DFT results

orthorhombic Sr<sub>2</sub>InBi<sub>5</sub> in Cmmm, No. 65 by r2SCAN+SOC -> density of states within about 0.2 eV of the Fermi level 0.546 states/eV per atom
cubic YbZn in Pm-3m, No. 221, in the unit cell of YbPt by HSE06 hybrid DFT -> density of states within about 0.2 eV of the Fermi level 0.467 states/eV per atom, mean Fermi velocity 7.024 10⁵ m/s
tetragonal Lu<sub>4</sub>BiSbS<sub>4</sub> in P4/mmm, No. 123, in the unit cell of Gd<sub>4</sub>BiSbS<sub>4</sub> by HSE06 hybrid DFT -> density of states within about 0.2 eV of the Fermi level 0.356 states/eV per atom
Mo2IrO6 in P-3m1 by GGA-PBEsol (remark: not the ground state) -> density of states within about 0.2 eV of the Fermi level 0.336 states/eV per atom, spin polarisation near the Fermi level -46.74 %, largest spin moment on one atom 1.289 μB
orthorhombic RuNiAg<sub>2</sub>Al<sub>6</sub> in Amm2, No. 38 by HSE06 hybrid DFT -> density of states within about 0.2 eV of the Fermi level 0.272 states/eV per atom
HfFe2Al in Fm-3m, -2% uniaxial strain along [110] by r2SCAN meta-GGA -> density of states within about 0.2 eV of the Fermi level 0.911 states/eV per atom, mean Fermi velocity 2.050 10⁵ m/s, spin polarisation near the Fermi level -90.64 %, largest spin moment on one atom 0.616 μB, energy relative to the unstrained cell -3.977 meV/atom, uniaxial stress, positive in tension -5.261 GPa
tetragonal HfAgSiAs in P4/nmm, No. 129, in the unit cell of HfCuSiAs by r2SCAN meta-GGA -> density of states within about 0.2 eV of the Fermi level 0.192 states/eV per atom
orthorhombic FeCo<sub>4</sub>Cu<sub>3</sub> in Pmmm, No. 47, +3% equibiaxial strain in (100), other strain components zero by r2SCAN meta-GGA -> density of states within about 0.2 eV of the Fermi level 0.529 states/eV per atom, spin polarisation near the Fermi level -56.28 %, largest spin moment on one atom 3.185 μB
Ti5Se4 in I4/m by r2SCAN meta-GGA -> density of states within about 0.2 eV of the Fermi level 0.718 states/eV per atom
NbV8Mo in C2/m by GGA-PBEsol -> density of states within about 0.2 eV of the Fermi level 1.394 states/eV per atom, shear modulus (Hill average) 51.03 GPa, Young's modulus (Hill average) 141.2 GPa, Poisson's ratio (Hill average) 0.383, longitudinal speed of sound in a polycrystal 6.095 km/s, transverse speed of sound in a polycrystal 2.652 km/s
trigonal Cs<sub>2</sub>MoF<sub>6</sub> in P-3m1, No. 164 by WC+SOC -> density of states within about 0.2 eV of the Fermi level 0.861 states/eV per atom, largest spin moment on one atom 1.206 μB
Al3SbAs2 in P-3m1 by GGA-PBEsol -> density of states within about 0.2 eV of the Fermi level 0.331 states/eV per atom, shear modulus (Hill average) 38.65 GPa, Young's modulus (Hill average) 99.71 GPa, elastic constant C11 130.4 GPa, elastic constant C12 54.75 GPa, elastic constant C13 53.69 GPa
Ni4SnSb in P4mm by PBEsol+SOC -> density of states within about 0.2 eV of the Fermi level 0.698 states/eV per atom
tetragonal Ba<sub>2</sub>FeTaO<sub>6</sub> in P4/mmm, No. 123, +1.6% equibiaxial strain in (001), other strain components zero by GAM (remark: not the ground state) -> density of states within about 0.2 eV of the Fermi level 0.180 states/eV per atom, spin polarisation near the Fermi level -71.88 %, largest spin moment on one atom 3.873 μB, energy relative to the unstrained cell 6.680 meV/atom, mean in-plane stress, positive in tension 5.061 GPa
rhombohedral HfTi<sub>2</sub>Cr<sub>2</sub>N<sub>5</sub> in R3m, No. 160, (10-10) biaxial strain, ε = -3.6% by DFT-LDA -> density of states within about 0.2 eV of the Fermi level 0.482 states/eV per atom, spin polarisation near the Fermi level 11.37 %, largest spin moment on one atom 1.966 μB
trigonal Ga<sub>3</sub>As<sub>2</sub>Sb in P-3m1, No. 164, in the unit cell of In<sub>3</sub>As<sub>2</sub>Sb by OFR2 -> density of states within about 0.2 eV of the Fermi level 0.510 states/eV per atom
CePtPO in P4/nmm by r2SCAN meta-GGA -> density of states within about 0.2 eV of the Fermi level 1.198 states/eV per atom
cubic BaAlBr<sub>6</sub> in Fm-3m, No. 225, in the unit cell of CaAlBr<sub>6</sub> by r2SCAN-L -> density of states within about 0.2 eV of the Fermi level 1.042 states/eV per atom
tetragonal MnPd<sub>2</sub>Al in P4/mmm, No. 123 by DFT-LDA (remark: not the ground state) -> density of states within about 0.2 eV of the Fermi level 0.499 states/eV per atom, mean Fermi velocity 3.424 10⁵ m/s, spin polarisation near the Fermi level -65.21 %, largest spin moment on one atom 3.653 μB; vs measured: MnPd2Al (cubic, Pm-3m): ordered moment 4.4 μB (for Mn, 4.2 K)
orthorhombic Hf<sub>3</sub>GeO in Cmcm, No. 63, -2.4% strain applied along the [100] axis by mBEEF (remark: doubtful: the k-mesh, or the interpolation on it, may be too coarse) -> density of states within about 0.2 eV of the Fermi level 0.289 states/eV per atom
monoclinic SnIrSSe<sub>3</sub> in Pm, No. 6 by rVV10 -> density of states within about 0.2 eV of the Fermi level 0.484 states/eV per atom, shear modulus (Hill average) 27.12 GPa, Young's modulus (Hill average) 69.65 GPa, Poisson's ratio (Hill average) 0.284
Sc3Ni4Zn2 in C2/m by r2SCAN+rVV10 -> density of states within about 0.2 eV of the Fermi level 0.531 states/eV per atom
cubic W<sub>3</sub>Pb in Pm-3n, No. 223 by HSE06 hybrid DFT -> density of states within about 0.2 eV of the Fermi level 0.428 states/eV per atom
cubic Hf<sub>4</sub>BC<sub>3</sub> in Pm-3m, No. 221, +2.4% strain applied along the [111] axis by DFT-LDA -> density of states within about 0.2 eV of the Fermi level 0.260 states/eV per atom, energy relative to the unstrained cell 7.686 meV/atom, uniaxial stress, positive in tension 8.826 GPa
tetragonal Nb<sub>5</sub>Fe<sub>4</sub>Au in P4/mmm, No. 123 by GGA-PBEsol -> density of states within about 0.2 eV of the Fermi level 0.960 states/eV per atom, spin polarisation near the Fermi level 31.94 %, largest spin moment on one atom 1.034 μB
LiCoN in Pmn21, +1.5% biaxial strain in the (010) plane by WC -> density of states within about 0.2 eV of the Fermi level 0.520 states/eV per atom
monoclinic TiSn<sub>2</sub>S<sub>2</sub>Te<sub>2</sub>Se<sub>2</sub> in C2/m, No. 12, -3% equibiaxial strain in (100), other strain components zero by rev-vdW-DF2 -> density of states within about 0.2 eV of the Fermi level 0.369 states/eV per atom, energy relative to the unstrained cell 15.20 meV/atom, mean in-plane stress, positive in tension -3.229 GPa
rhombohedral Ti<sub>2</sub>W<sub>3</sub> in R-3m, No. 166 by MN15-L -> density of states within about 0.2 eV of the Fermi level 1.066 states/eV per atom
rhombohedral Sr<sub>2</sub>CoAl in R3m, No. 160, in the unit cell of Sr<sub>2</sub>PdAl by MS2 -> density of states within about 0.2 eV of the Fermi level 0.965 states/eV per atom, mean Fermi velocity 3.060 10⁵ m/s
rutile-type RuO<sub>2</sub> by OFR2 -> density of states within about 0.2 eV of the Fermi level 0.556 states/eV per atom
orthorhombic Y<sub>2</sub>Ni<sub>2</sub>Al in Immm, No. 71 by r2SCAN meta-GGA -> density of states within about 0.2 eV of the Fermi level 0.656 states/eV per atom
TiMn2Fe5 in I4/mmm, +3% biaxial strain in the (001) plane by r2SCAN meta-GGA (remark: doubtful) -> density of states within about 0.2 eV of the Fermi level 0.763 states/eV per atom, spin polarisation near the Fermi level -47.49 %, largest spin moment on one atom 3.626 μB, energy relative to the unstrained cell 9.225 meV/atom, mean in-plane stress, positive in tension 3.468 GPa